a ScTi2Ru3(101) slab (space group P4/mmm) (11.7-Å-thick slab) was studied in r2SCAN+SOC, where its workfunction equals 3.65 eV.
Within HSE06, a Ba3Ga2(110) slab (space group C2/c) (6.1-Å-thick slab) is found to have a workfunction of 2.17 eV.
The (110) surface of Hf2Au3Cu (space group P4mm) (4.9 Å film) was studied in GGA-PBEsol, where its workfunction equals 4.49 eV.
Within vdW-DF, a K2NiF4-type Sr2VO4(100) slab (7.6-Å-thick slab) is found to have a workfunction of 2.03 eV.
a monoclinic Pt3Si(010) slab (11.7-Å-thick slab) was studied in r²SCAN, where its workfunction equals 5.16 eV.
Within r2SCAN+rVV10, a Heusler MnRh2Al(110) slab (6.3-Å-thick slab) is found to have a workfunction of 4.67 eV.
Within HSE06, I substituting for Te (next to 3 Cu and 2 Ti) in a sheet of Cu2TiTe3 (5.56% I) (remark: doubtful) is found to have a workfunction of 4.17 eV.
The (110) surface of MgHfCuZn (space group F-43m) (4.5 Å film) was studied in HSE06, where its workfunction equals 3.87 eV.
a HfTa2NbC4(11-20) slab (space group R3m) (7.9-Å-thick slab) was studied in GGA-PBEsol, where its workfunction equals 3.82 eV.
A (110)-oriented film of Fe4CoAl (thickness of about 8 Å, with substitution of the outermost Al by In) was studied in AM05, where its workfunction equals 4.39 eV.
Within r²SCAN, a (100)-oriented film of ZrS (thickness of about 9 Å, with substitution of the outermost S by O) is found to have a workfunction of 3.20 eV.
A two-dimensional crystal of Hf2TaSe4Te2 (space group C2/m) (layer number N = 1) was studied in LDA, where its workfunction equals 5.00 eV.